DFT results

Within r2SCAN+U, trigonal CrPbLiCl6 (P-31c, trigonal) is found to have a Weiss temperature θ_W of -3.1 K.